Calculated properties

According to evGW0@r2SCAN, Sr2YAgSe4 (P2/m) has a calculated minimum direct energy gap of 2.642 eV.

At the hybrid DFT (HSE06) level, Y2In2GaN5 (R-3m) shows a calculated minimum direct energy gap of 2.451 eV.

At the vdW-DF2 level, Mg2HgZnTeS3 (Cm) shows a maximum zone-centre vibrational frequency of the computational cell of 313.2 1/cm and an alloy formation enthalpy from the I-42m parent compounds Mg2HgZnS4 and Mg2HgZnTe4 of 26.12 meV atom⁻¹.

At the DFT (PBEsol) level, Sr2Mn2OS2F2 (I4/mmm) (remark: without LO-TO splitting) shows a maximum zone-center phonon frequency (no LO-TO splitting) of 459 1/cm.